Computed values

According to r2SCAN, Te<sub>Cl</sub> in MgCl<sub>2</sub> (P4<sub>2</sub>/mnm, no. 136) (under -1% of biaxial strain in the (001) plane, 1 in 16) has a total spin magnetic moment of the cell of 1 μB and a largest atomic spin magnetic moment of 0.488 μB.
According to PBE, Sb substituting for Se (site 2 of 2) in Sr2SeS (P4/nmm) (12.5% Sb) (remark: doubtful: the moment doesn't fit the electron count, so bands are partly filled on this k-mesh) has a total spin magnetic moment of the cell of 0.553 μB and a largest atomic spin magnetic moment of 0.151 μB.
According to LDA, Bi<sub>S</sub> in S (P3<sub>1</sub>21, no. 152) (1 in 27) has a total spin magnetic moment of the cell of 1 μB and a largest atomic spin magnetic moment of 0.451 μB.
At the PBE level, neutral antisite vanadium on the Al sublattice in VAlSe<sub>4</sub> (I-4, no. 82) (under +1.2% of biaxial strain in the (001) plane, 30-atom cell) shows a total spin magnetic moment of the cell of 2 μB and a largest atomic spin magnetic moment of 1.024 μB.
According to r2SCAN, V<sub>Ca</sub><sup>0</sup> in CaLiN (Pnma, no. 62) (24-atom cell) has a total spin magnetic moment of the cell of 2 μB and a largest atomic spin magnetic moment of 0.464 μB.
At the PBE level, Cl substituting for O (2-fold site) in tetragonal PbTiO3 (P4mm) (1 in 18) shows a total spin magnetic moment of the cell of 1 μB and a largest atomic spin magnetic moment of 0.166 μB.
At the mBJ level, In<sub>Pb</sub> (5-fold site) in Pb<sub>2</sub>SO<sub>5</sub> (C2/m, no. 12) (12.5% In) shows a total spin magnetic moment of the cell of 1 μB and a largest atomic spin magnetic moment of 0.572 μB.
At the HSE06 level, B<sub>C</sub> in a sheet of C (1 in 32) (remark: doubtful) shows a total spin magnetic moment of the cell of 0.500 μB and a largest atomic spin magnetic moment of 0.031 μB.
At the HSE06 level, Ag<sub>Pd</sub> in PtPdCs<sub>4</sub>C<sub>4</sub> (P-3m1, no. 164) (1 in 4) (remark: doubtful) shows a total spin magnetic moment of the cell of 1 μB.
According to PBEsol, V<sub>N</sub><sup>0</sup> (next to 2 Si) in Hf<sub>3</sub>Si<sub>3</sub>N<sub>8</sub> (R3, no. 146) (28-atom cell) has a total spin magnetic moment of the cell of 1 μB and a largest atomic spin magnetic moment of 0.220 μB.
According to r2SCAN, V<sub>S</sub><sup>0</sup> (next to 3 Hf) in SnHfS<sub>2</sub>Se<sub>2</sub> (P3m1, no. 156) (24-atom cell) (remark: doubtful: the moment doesn't fit the electron count, so bands are partly filled on this k-mesh) has a total spin magnetic moment of the cell of 1.607 μB and a largest atomic spin magnetic moment of 0.227 μB.
According to WC, Br<sub>S</sub> (site 2 of 2) in α-NaS (P-62m, no. 189) (16.7% Br) (remark: doubtful) has a total spin magnetic moment of the cell of 0.200 μB and a largest atomic spin magnetic moment of 0.113 μB.
At the r²SCAN+D3(BJ) level, Ge substituting for Al in In2AlGaTe4 (P3m1) (1 in 4) (remark: doubtful: the moment doesn't fit the electron count, so bands are partly filled on this k-mesh) shows a total spin magnetic moment of the cell of 0.557 μB and a largest atomic spin magnetic moment of 0.100 μB.
At the PBE level, Si<sub>i</sub><sup>0</sup> in diamond cubic Si (Fd-3m, no. 227) (32-atom cell) (remark: doubtful) shows a total spin magnetic moment of the cell of 0.110 μB and a largest atomic spin magnetic moment of 0.016 μB.
At the PBEsol level, F<sub>O</sub> in TiO<sub>2</sub> (P6<sub>4</sub>22, no. 181) (16.7% F) shows a total spin magnetic moment of the cell of 1 μB and a largest atomic spin magnetic moment of 0.252 μB.
According to r2SCAN, Si<sub>Al</sub> (next to 1 As and 3 Sb) in Al<sub>2</sub>In<sub>5</sub>As<sub>5</sub>Sb<sub>2</sub> (R3m, no. 160) (25% Si) (remark: doubtful) has a total spin magnetic moment of the cell of 0.228 μB and a largest atomic spin magnetic moment of 0.057 μB.
At the vdW-DF-cx level, Mg<sub>i</sub><sup>0</sup> in ZnMgSSe (P3m1, no. 156) (48-atom cell) shows a total spin magnetic moment of the cell of 0.000 μB and a largest atomic spin magnetic moment of 0.000 μB.
At the LDA level, N<sub>C</sub> (site 3 of 3) in 6H-SiC (P6<sub>3</sub>mc, no. 186) (1 in 24) (remark: doubtful) shows a total spin magnetic moment of the cell of 0.000 μB and a largest atomic spin magnetic moment of 0.000 μB.
At the AM05 level, a neutral Zr vacancy (8-fold site) in Zr3GeO8 (I-42m) (24-atom cell) shows a total spin magnetic moment of the cell of 4 μB and a largest atomic spin magnetic moment of 0.481 μB.
At the PBE level, a neutral Ca vacancy in CaFCl (P63/mmc) (24-atom cell) (remark: doubtful) shows a total spin magnetic moment of the cell of 2 μB and a largest atomic spin magnetic moment of 0.203 μB.
According to PBEsol, Si substituting for Bi in a sheet of Bi2Te3 (7.14% Si) has a total spin magnetic moment of the cell of 0.999 μB and a largest atomic spin magnetic moment of 0.135 μB.
According to PBE, O<sub>i</sub><sup>0</sup> in MnKAs (P4/nmm, no. 129) (24-atom cell) has a total spin magnetic moment of the cell of 0.598 μB and a largest atomic spin magnetic moment of 3.744 μB.
At the mBJ level, N<sub>O</sub> (site 2 of 2) in ordered Ge<sub>0.5</sub>Si<sub>0.5</sub>O<sub>2</sub> (C222<sub>1</sub>, no. 20) (12.5% N) shows a total spin magnetic moment of the cell of 1 μB and a largest atomic spin magnetic moment of 0.613 μB.
According to PW91, V<sub>Zn</sub><sup>0</sup> in zinc-blende ZnO (32-atom cell) has a total spin magnetic moment of the cell of 1.932 μB and a largest atomic spin magnetic moment of 0.281 μB.
At the PBE+D3 level, F<sub>O</sub> (site 1 of 3) in Te<sub>2</sub>GeO<sub>6</sub> (P2<sub>1</sub>/c, no. 14) (8.33% F) shows a total spin magnetic moment of the cell of 1 μB and a largest atomic spin magnetic moment of 0.833 μB.
At the PBEsol level, N substituting for O in monoclinic NaOH (P21/m) (1 in 8) shows a total spin magnetic moment of the cell of 1 μB.
At the PBEsol level, V<sub>Ga</sub><sup>0</sup> in GaInO<sub>3</sub> (R32, no. 155) (40-atom cell) shows a total spin magnetic moment of the cell of 2.999 μB and a largest atomic spin magnetic moment of 0.279 μB.
According to r2SCAN, a neutral F interstitial in Ge2BiSbTe5 (Cm) (36-atom cell) has a total spin magnetic moment of the cell of 1 μB and a largest atomic spin magnetic moment of 0.136 μB.
According to PBE, N<sub>O</sub> (next to 4 Zn) in Zn<sub>2</sub>CdMgO<sub>4</sub> (R3m, no. 160) (under +0.75% of biaxial strain in the (0001) plane (on the ordered crystal's own axes), 25% N) (remark: doubtful) has a total spin magnetic moment of the cell of 0.358 μB and a largest atomic spin magnetic moment of 0.170 μB.
According to r2SCAN, Ni<sub>Sb</sub><sup>0</sup> in half-Heusler NiScSb (24-atom cell) (remark: doubtful) has a total spin magnetic moment of the cell of 1 μB and a largest atomic spin magnetic moment of 0.838 μB.
At the PBEsol level, Sb<sub>Sn</sub> (next to 2 S and 4 Se) in a sheet of Sn<sub>2</sub>GeSSe<sub>5</sub> (1 in 6) (remark: doubtful) shows a total spin magnetic moment of the cell of 0.456 μB and a largest atomic spin magnetic moment of 0.037 μB.
According to r2SCAN, Bi<sub>Te</sub> in zinc-blende CdTe (F-43m, no. 216) (1 in 16) (remark: doubtful) has a total spin magnetic moment of the cell of 1 μB.